DFT results

With MACE-MPA-0 (machine-learned potential), we obtain for CeZr₃O₈ (space group Pm3̄m) (remark: doubtful: the cell and its end members may not have kept one structure) a formation energy referenced to the Fm3̄m phases of CeO₂ and ZrO₂ of 17.22 meV per atom.

With DFT (r2SCAN), we obtain for Ce3ZrO8 (space group Pm-3m) (remark: doubtful: the cell and its end members may not have kept one structure) a formation energy referenced to the Fm3̄m phases of CeO₂ and ZrO₂ of 34.06 meV per atom.